Computed values

glassy Hf0.61Lu0.39O0.72N0.72 by r2SCAN+rVV10 (remark: a learned potential made the glass) → mass density ρm 9.970 g/cm³, Young's modulus 152 GPa, mean cationic coordination number ⟨CN⟩ 5.75, mean bond distance 2.188 Å, E_form -2.70 eV per atom
glassy Ge43Se30As22Sb5 by r2SCAN+rVV10 (remark: a learned potential made the glass) → mass density ρm 4.961 g/cm³, Young's modulus 39.4 GPa, mean coordination number (MCN) 3.18, mean bond distance 2.491 Å, E_form -0.0192 eV per atom
glassy Ge50S34Se16 by r2SCAN+rVV10 (remark: a learned potential made the glass) → mass density ρm 4.065 g/cm³, Young's modulus 34.5 GPa, mean coordination number (MCN) 2.98, mean bond distance 2.405 Å, E_form -0.148 eV per atom
glassy Si0.56B0.44O1.25N0.35 by r2SCAN+rVV10 (remark: a learned potential made the glass) → mass density ρm 2.137 g/cm³, Young's modulus 64.8 GPa, mean cationic coordination number ⟨CN⟩ 3.52, mean bond distance 1.556 Å, E_form -2.32 eV per atom
glassy PbO-TiO2-TeO2 (molar ratio 50:44:6) by r2SCAN+rVV10 (remark: a learned potential made the glass) → mass density ρm 6.605 g/cm³, Young's modulus 46.1 GPa, mean cationic coordination number ⟨CN⟩ 5.23, mean bond distance 2.210 Å, E_form -2.35 eV per atom
glassy Te55Se28Ge11Si6 by r2SCAN+rVV10 (remark: a learned potential made the glass) → mass density ρm 4.979 g/cm³, Young's modulus 16.8 GPa, mean coordination number (MCN) 2.42, mean bond distance 2.582 Å, E_form -0.0452 eV per atom
glassy Se50Te25Ge20Sb5 by r2SCAN with HSE06's shift (remark: a learned potential made the glass; this method failed a lab check: Tauc gap, between like materials) → calculated optical band gap Eg from the Tauc plot 1.20 eV
glassy SiO2-K2O-Na2O (molar ratio 70.1:19.5:10.4) by r2SCAN+rVV10 (remark: a learned potential made the glass) → mass density ρm 2.384 g/cm³, Young's modulus 40.3 GPa, mean cationic coordination number ⟨CN⟩ 4.92, mean bond distance 2.231 Å, E_form -2.74 eV per atom
glassy ZnO-GeO2-WO3-Al2O3 (molar ratio 52.9:23.3:18:5.8) by r2SCAN+rVV10 (remark: a learned potential made the glass) → mass density ρm 5.416 g/cm³, Young's modulus 72.6 GPa, mean cationic coordination number ⟨CN⟩ 4.48, mean bond distance 1.898 Å, E_form -1.97 eV per atom
glassy Te30Ge28As22Sb20 by r2SCAN with HSE06's shift (remark: a learned potential made the glass) → n (λ = 1550 nm) 5.193
glassy MgO-Al2O3 (molar ratio 75.8:24.2) by a learned potential → ρ_mass 2.920 g/cm³, number of atoms per unit volume 86.79 atoms/nm³, mean cationic coordination number 4.591
glassy La2O3-HfO2-PbO (molar ratio 33.3:56:10.7) by DFT-r2SCAN (remark: a learned potential made the glass) → zero-frequency dielectric constant 23.4
glassy As30Se20Te50 by r2SCAN+rVV10 (remark: a learned potential made the glass) → mass density ρm 5.188 g/cm³, Young's modulus 17.3 GPa, mean coordination number (MCN) 2.37, mean bond distance 2.621 Å, E_form 0.0766 eV per atom
glassy B15H11N47Si27 (2.156 g/cc) by r2SCAN+rVV10 (remark: a learned potential made the glass) → Young's modulus 143 GPa, mean bond distance 1.680 Å, E_form -0.867 eV per atom, P -4.2 GPa
glassy SiO2-K2O-B2O3 (molar ratio 66.7:20:13.3) by r2SCAN with HSE06's shift (remark: a learned potential made the glass) → calculated optical band gap Eg from the Tauc plot 6.40 eV, n (λ = 633 nm) 1.454
glassy Se52Te30In11Sn7 by r2SCAN with HSE06's shift (remark: a learned potential made the glass) → n (λ = 1550 nm) 3.686
amorphous B64N36 at 2.795 g/cm³ by r2SCAN+rVV10 (remark: a learned potential made the glass) → Young's modulus 447 GPa, mean coordination number (MCN) 4.05, mean bond distance 1.618 Å, E_form -0.558 eV per atom, P 2.8 GPa
glassy ZnO-SiO2-WO3 (molar ratio 56:24:20) by r2SCAN with HSE06's shift (remark: a learned potential made the glass) → calculated optical band gap Eg from the Tauc plot 4.41 eV, n (λ = 633 nm) 1.784
glassy Nb2O5-HfO2-La2O3-Al2O3 (molar ratio 40.7:37.4:15.4:6.5) by r2SCAN+rVV10 (remark: a learned potential made the glass) → mass density ρm 5.808 g/cm³, Young's modulus 91.7 GPa, mean cationic coordination number ⟨CN⟩ 6.11, mean bond distance 2.130 Å, E_form -3.26 eV per atom
amorphous La60Hf40 oxide by r2SCAN with HSE06's shift (remark: a learned potential made the glass) → calculated optical band gap Eg from the Tauc plot 5.23 eV, n (λ = 633 nm) 2.056
amorphous Ge27Se50Te23 by r2SCAN with HSE06's shift (remark: a learned potential made the glass) → n (λ = 1550 nm) 2.808
glassy La2O3-TiO2 (molar ratio 42.9:57.1) by DFT-r2SCAN (remark: a learned potential made the glass) → zero-frequency dielectric constant 24.7
glassy Si0.67La0.19Al0.14O0.56N0.85 by DFT-r2SCAN (remark: a learned potential made the glass) → zero-frequency dielectric constant 12.9
amorphous Si70Y30 oxynitride with 49% N by DFT-r2SCAN (remark: a learned potential made the glass) → zero-frequency dielectric constant 10.4
glassy Ta2O5-Bi2O3-SiO2 (molar ratio 53.7:31.5:14.8) by r2SCAN with HSE06's shift (remark: a learned potential made the glass) → calculated optical band gap Eg from the Tauc plot 4.27 eV, n (λ = 633 nm) 2.192
non-crystalline Ti70Cu23Mg7 by DFT-r2SCAN (remark: a learned potential made the glass) → mass density ρm 5.113 g/cm³, mean coordination number (MCN) 12.2, mean bond distance 2.834 Å, E_form 0.0843 eV per atom
glassy Al0.5Si0.5O1.5N0.17 by DFT-r2SCAN (remark: a learned potential made the glass) → zero-frequency dielectric constant 6.10
amorphous Zr48N25Pd18Ti9 by DFT-r2SCAN (remark: a learned potential made the glass) → mass density ρm 7.129 g/cm³, mean coordination number (MCN) 10.6, mean bond distance 2.856 Å, E_form -1.01 eV per atom
amorphous Si63Sr21K16 oxide by DFT-r2SCAN (remark: a learned potential made the glass) → zero-frequency dielectric constant 6.96
amorphous Co87P13 by DFT-r2SCAN (remark: a learned potential made the glass) → mass density ρm 8.405 g/cm³, mean coordination number (MCN) 12.2, mean bond distance 2.489 Å, E_form -0.0192 eV per atom
amorphous N36H30B18Si16 at 2.051 g/cm³ by r2SCAN+rVV10 (remark: a learned potential made the glass) → Young's modulus 94.6 GPa, mean bond distance 1.606 Å, E_form -0.710 eV per atom, P 1.2 GPa
glassy Se55Ge25Sb20 by r2SCAN with HSE06's shift (remark: a learned potential made the glass) → n (λ = 1550 nm) 3.398